Computed values

With r2SCAN, we obtain for Hf2NbFe5B2 [P4/mbm] a states at Fermi level with spin-orbit coupling of 0.19 per eV per atom and a cohesive energy with spin-orbit coupling of 5.64 eV/atom.
Calculations on Hf$_{2}$AgZn$_{3}$ [Fmmm] with r2SCAN yield a states at Fermi level with spin-orbit coupling of 0.69 per eV per atom.
With r²SCAN+rVV10, we obtain for K$_{4}$Ce$_{3}$ThS$_{8}$ [R$\bar{3}$m] a states at Fermi level with spin-orbit coupling of 0.56 per eV per atom.
With r2SCAN, we obtain for HfCu2Zn [P63/mmc] a states at Fermi level with spin-orbit coupling of 0.47 per eV per atom and a cohesive energy with spin-orbit coupling of 4.03 eV/atom.
With r2SCAN, we obtain for Ca$_{2}$Cu$_{2}$Sn$_{3}$ [C2/m] a states at Fermi level with spin-orbit coupling of 0.48 per eV per atom.
With r²SCAN+rVV10, we obtain for Zr$_{2}$VTe$_{4}$ [C2/m] a states at Fermi level with spin-orbit coupling of 0.37 per eV per atom.
Calculations on WNi6Pd [P4/mmm] with r2SCAN yield a states at Fermi level with spin-orbit coupling of 0.51 per eV per atom.
Calculations on Y6FeBi2 [P-62m] with r²SCAN+rVV10 yield a states at Fermi level with spin-orbit coupling of 0.61 per eV per atom.
Calculations on Ti$_{6}$AlSb [Amm2] with r2SCAN yield a states at Fermi level with spin-orbit coupling of 0.50 per eV per atom.
Calculations on MgCuSn [P$\bar{6}$2m] with r2SCAN yield a states at Fermi level with spin-orbit coupling of 0.28 per eV per atom.
With r2SCAN, we obtain for Hf$_{4}$MoPd$_{3}$ [P4/mmm] a states at Fermi level with spin-orbit coupling of 0.85 per eV per atom.
Calculations on Ca$_{2}$Ag$_{3}$AuAl$_{4}$ [P$\bar{4}$m2] with r2SCAN yield a states at Fermi level with spin-orbit coupling of 0.41 per eV per atom.